Calculated properties

According to r²SCAN+rVV10, tetragonal AlCd2LiMg4Te8 (I-4m2) has an average volume per atom of 32.6 A^3/atom.